w-aluminium nitride, As_N, charge +3, spin 1/2, about C1 symmetry, nucleus: Al with 3 N at 1.83 to 1.84 Å and 1 As at 2.53 Å, 2.53 Å from the atom with the most spin by PBEsol on HSE06 geometries (remark: the isotropic part lacks core polarization) → a_iso(²⁷Al) 6.89 MHz, ²⁷Al anisotropic hyperfine constant b (A∥ = a + 2b) 6.81 MHz
theta-aluminium oxide, V_O–V_Al, charge 0, spin 1/2, on the Al site with 4 O at a mean 1.77 Å and the O site with 3 Al at a mean 1.83 Å, about Cs symmetry, nucleus: Al with 4 O at 1.73 to 1.80 Å, 3.21 Å from the atom with the most spin by r2SCAN on HSE06 geometries (remark: the isotropic part lacks core polarization) → a_iso(²⁷Al) -0.45 MHz, ²⁷Al anisotropic hyperfine constant b (A∥ = a + 2b) 0.56 MHz